First-principles data

rhombohedral TbRbS2 (R-3m, #166), (0001) slab, terminated by a half-occupied layer of Rb over S, from the bulk band edges by r2SCAN+rVV10 (remark: 4f levels left out) -> electron affinity -0.70 eV
Hg2ZnS3 (Cmc21), (010) surface, ending in S over Hg2ZnS2, from the bulk band edges by r2SCAN -> electron affinity 5.33 eV
rorisite (CaClF) (P4/nmm, #129), (001) slab, terminated by Cl over Ca, from the bulk band edges by r2SCAN -> electron affinity 2.13 eV
GdBiO4 (P21/c), (001) surface, ending in O over GdO, from the bulk band edges by HSE06 -> electron affinity 5.05 eV
monoclinic CuLa2S4 (P2_1/c, #14), (11-1) slab, terminated by S over Cu (out of CuS), S (out of CuS), S, La, S, La and S, from the bulk band edges by HSE06 -> electron affinity 2.92 eV
monoclinic ZnNa2B6O11 (C2/c, #15), (100) slab, terminated by a half-occupied layer of ZnO over O, from the bulk band edges by r2SCAN -> electron affinity 1.78 eV
Ba7Nb(BO3)6 (R-3), (10-10) surface, ending in 2 O over BaB2O, from the bulk band edges by HSE06 -> electron affinity 0.73 eV
BaSrTi2O6 (I4mm), (110) surface, ending in Ti2O4 over BaSrO2, from the bulk band edges by HSE06 -> electron affinity 3.91 eV
triclinic C5H16Cl2MgO9P2 (P-1, #2), (001) slab, terminated by H over a half-occupied layer of H and H, from the bulk band edges by HSE06 -> electron affinity 0.98 eV
InSb3S6 (P21/m), (100) surface, ending in Sb over S, from the bulk band edges by r2SCAN+rVV10 -> electron affinity 3.83 eV
triclinic Mo2RuS4 (P-1, #2), (010) slab, terminated by S over MoS, from the bulk band edges by HSE06 -> electron affinity 4.35 eV
tetragonal SnHgTl2Se4 (I-42m, #121), (100) slab, terminated by 2 Se over Tl2HgSn, from the bulk band edges by r2SCAN+rVV10 -> electron affinity 4.53 eV
monoclinic V3Mg2O8 (C2/m, #12), (31-1) slab, terminated by O over O and VO, from the bulk band edges by r2SCAN+U -> electron affinity 4.69 eV
orthorhombic ordered Cd0.5Zn0.5S (Pmc2_1, #26), (100) slab, terminated by CdS over ZnS, from the bulk band edges by HSE06 -> electron affinity 3.81 eV
monoclinic C3H4KN7O (P2_1, #4), (100) slab, terminated by 2 H over CN (out of CH2N), a half-occupied layer of N4O2, C, 2 H (out of CH2N) and C, from the bulk band edges by r2SCAN+rVV10 -> electron affinity 1.82 eV
cubic InAuTi (F-43m, #216), (110) slab, terminated by InAuTi over InAuTi, from the bulk band edges by HSE06 -> electron affinity 4.03 eV
Ag2Ga2Se3S (C2), (20-1) surface, ending in Se over Ga, from the bulk band edges by r2SCAN -> electron affinity 4.76 eV
orthorhombic CrSbSe3 (Pnma, #62), (001) slab, terminated by Se over Sb, from the bulk band edges by r2SCAN+rVV10 -> electron affinity 4.35 eV
rhombohedral NdNaS2 (R-3m, #166), (0001) slab, terminated by a half-occupied layer of Na over S, from the bulk band edges by r2SCAN (remark: 4f levels left out) -> electron affinity 1.30 eV
BaCrO4 (Pnma), (100) surface, ending in BaO over O, from the bulk band edges by HSE06 -> electron affinity 2.41 eV
orthorhombic MoYB4 (Pbam, #55), (100) slab, terminated by B (out of YMoB) over B, YMo (out of YMoB), B, B, B, B, YMoB, B, B, YMoB and B, from the bulk band edges by HSE06 -> electron affinity 4.12 eV
cubic ordered Mg0.25Cd0.75Se (P-43m, #215), (210) slab, terminated by a half-occupied layer of Cd over a half-occupied layer of Se, Mg (out of MgCd) and 2 Se, from the bulk band edges by HSE06 -> electron affinity 4.08 eV
triclinic AlPSe3S (P1, #1), (021) slab, terminated by 2 Se over AlP, from the bulk band edges by HSE06 -> electron affinity 4.52 eV
rhombohedral ordered Cd0.8Zn0.2Te (R3m, #160), (11-20) slab, terminated by Cd4ZnTe5 over Cd4ZnTe5, from the bulk band edges by HSE06 -> electron affinity 4.10 eV
monoclinic Bi2Ba5O10 (Cc, #9), (001) slab, terminated by a half-occupied layer of O over Ba and 2 O, from the bulk band edges by HSE06 -> electron affinity 1.00 eV
cinnabar-type HgSe, (10-10) slab, terminated by Se over Hg, from the bulk band edges by r2SCAN+rVV10 -> electron affinity 4.61 eV
triclinic In2O5P (P-1, #2), (001) slab, terminated by O over In and In, from the bulk band edges by HSE06 -> electron affinity 2.79 eV
triclinic C16H26Cu2N4O12 (P-1, #2), (001) slab, terminated by H over H, H, C, O, HO (out of H2O) and C2H, from the bulk band edges by HSE06 -> electron affinity 3.46 eV
triclinic AgScCr2O8·2H2O (P-1, #2), (01-1) slab, terminated by H over a half-occupied layer of Ag and OH, from the bulk band edges by r2SCAN -> electron affinity 4.52 eV
rhombohedral WMnF6 (R-3, #148), (01-12) slab, terminated by F over 2 F, from the bulk band edges by r2SCAN+U -> electron affinity 4.78 eV
triclinic Ge7Si25 (P1, #1), (001) slab, terminated by GeSi3 over GeSi3 and 4 Si, from the bulk band edges by r2SCAN -> electron affinity 4.46 eV
monoclinic Sn5Zn2Hg3Cu10S20 (C2, #5), (20-1) slab, terminated by Cu over S, Sn and CuS2, from the bulk band edges by HSE06 -> electron affinity 4.81 eV